DFT results

We ran r²SCAN on tetragonal YPd2Ge2 (yttrium palladium germanide) [P4/nmm] and found that its unscreened plasma energy of free electrons is 5.10 eV, its least unscreened plasma energy over polarisations is 4.09 eV, its lowest plasmon is 15.03 eV, its plasmonic quality −ε1/ε2 at 633 nm is 0.68, its sunlight absorbed by an opaque piece is 38 % and its daylight through a 10 nm film is 41 %.

When Sc2NiGe [P21/m] is calculated with r²SCAN, the unscreened plasma energy of free electrons is 1.93 eV, the least unscreened plasma energy over polarisations is 0.87 eV, the lowest plasmon is 15.28 eV, the sunlight absorbed by an opaque piece is 45 %, the daylight through a 10 nm film is 26 % and the width of hyperbolic range is 0.00 eV.

When tetragonal La10Ge4N3 [I4/mmm] is calculated with r²SCAN, the unscreened plasma energy of free electrons is 3.02 eV, the least unscreened plasma energy over polarisations is 1.98 eV, the lowest plasmon is 11.23 eV, the sunlight absorbed by an opaque piece is 52 %, the daylight through a 10 nm film is 30 % and the width of hyperbolic range is 0.00 eV.

We ran r²SCAN on tetragonal Ti-Ta-Zn compound Ti2TaZn [P4/mmm] and found that its unscreened plasma energy of free electrons is 3.92 eV, its least unscreened plasma energy over polarisations is 3.67 eV, its lowest plasmon is 6.88 eV, its sunlight absorbed by an opaque piece is 39 %, its daylight through a 10 nm film is 20 % and its width of hyperbolic range is 0.00 eV.

We ran r²SCAN on hexagonal Y-Rh-Cu compound YRh2Cu3 [P6/mmm] and found that its unscreened plasma energy of free electrons is 4.23 eV, its least unscreened plasma energy over polarisations is 3.95 eV, its lowest plasmon is 7.07 eV, its plasmonic quality −ε1/ε2 at 633 nm is 0.21, its sunlight absorbed by an opaque piece is 35 % and its daylight through a 10 nm film is 22 %.

We ran r²SCAN on cubic Sc-Pd-Zn compound ScPdZn2 [Fm-3m] and found that its unscreened plasma energy of free electrons is 5.30 eV, its lowest plasmon is 12.79 eV, its plasmonic quality −ε1/ε2 at 633 nm is 0.56, its sunlight absorbed by an opaque piece is 43 %, its daylight through a 10 nm film is 41 % and its mean interband ε2 from 800 to 2500 nm is 18.

We ran r²SCAN on hexagonal ThCuSi (thorium copper silicide) [P-6m2] and found that its unscreened plasma energy of free electrons is 3.71 eV, its least unscreened plasma energy over polarisations is 3.62 eV, its lowest plasmon is 15.08 eV, its interband onset is 0.52 eV, its sunlight absorbed by an opaque piece is 48 % and its daylight through a 10 nm film is 24 %.

When cubic Co4AuSe8 (cobalt gold selenide) [F-43m] is calculated with r²SCAN, the unscreened plasma energy of free electrons is 2.58 eV, the lowest plasmon is 20.43 eV, the sunlight absorbed by an opaque piece is 54 %, the daylight through a 10 nm film is 32 % and the mean interband ε2 from 800 to 2500 nm is 22.

We ran r²SCAN on hexagonal Pd2V3TeS6 [P-62m] and found that its unscreened plasma energy of free electrons is 2.24 eV, its least unscreened plasma energy over polarisations is 1.37 eV, its lowest plasmon is 21.52 eV, its sunlight absorbed by an opaque piece is 54 %, its daylight through a 10 nm film is 27 % and its width of hyperbolic range is 0.00 eV.

We ran r²SCAN on rhombohedral Ni6Sb (nickel antimonide) [R-3m] and found that its unscreened plasma energy of free electrons is 3.83 eV, its least unscreened plasma energy over polarisations is 2.87 eV, its lowest plasmon is 15.03 eV, its plasmonic quality −ε1/ε2 at 633 nm is 0.27, its sunlight absorbed by an opaque piece is 37 % and its daylight through a 10 nm film is 28 %.

When Ag2Au4Zn5 [C2/m] is calculated with r²SCAN, the unscreened plasma energy of free electrons is 6.70 eV, the least unscreened plasma energy over polarisations is 6.46 eV, the plasmonic quality −ε1/ε2 at 633 nm is 2.0, the sunlight absorbed by an opaque piece is 17 %, the daylight through a 10 nm film is 28 % and the width of hyperbolic range is 0.00 eV.

We ran r²SCAN on rhombohedral Sc-Pt-Cu-Zn compound Sc4Pt2CuZn [R-3m] and found that its unscreened plasma energy of free electrons is 4.65 eV, its lowest plasmon is 13.14 eV, its plasmonic quality −ε1/ε2 at 633 nm is 0.56, its sunlight absorbed by an opaque piece is 41 %, its daylight through a 10 nm film is 58 % and its width of hyperbolic range is 0.00 eV.